First-principles data

Crystal	System	Functional	Remark	Result
amorphous indium gallium oxide with an atomic In:Ga ratio of 1:2	O atom (bonded to 1 In and 2 Ga; 2.89 Å from the defect) at interstitial H (charge -1; as a hydroxyl; nearest metals Ga at 2.5 Å, In at 2.6 Å, Ga at 2.8 Å, In at 2.9 Å and Ga at 2.9 Å)	r2SCAN	such values missed their lab check; a learned potential made the glass; metals trap two of the electrons, and in HSE06 such forms are almost never as stable as charge +1; includes a lasting rearrangement of the glass	¹⁷O quadrupolar coupling constant C_Q 5.29 MHz; EFG tensor asymmetry 0.60
amorphous GeSe2	reaction Se-Se + H2S → Se-SH + H-Se of one molecule with one Se-Se bond, at one 2.36 Å bond picked as typical, with the attacked Se bonded to 1 Ge and 1 Se, and the leaving Se to 1 Se and 1 Ge at an angle of 101° to the bond	transition-state theory on r2SCAN+rVV10	not checked against measurements; a learned potential made the glass; other bonds change too; the highest of 2 saddles; a higher saddle may lie on the way; no tunnelling or back reaction	common logarithm of the preexponential factor A in s⁻¹ (T = 25 °C, zero-point contribution included) 12.5; log10 of the first-order rate constant in s⁻¹ at 400 °C for a molecule adjacent to the bond -1.0; log₁₀ k_eff (effective rate per bond in s⁻¹, equilibrium with 1 bar gas, 400 °C) -6.1; common logarithm of the preexponential factor A in s⁻¹ (T = 400 °C, zero-point contribution included) 12.3; log10 of the first-order rate constant in s⁻¹ at 900 °C for a molecule adjacent to the bond 4.6; log₁₀ k_eff (effective rate per bond in s⁻¹, equilibrium with 1 bar gas, 900 °C) -1.1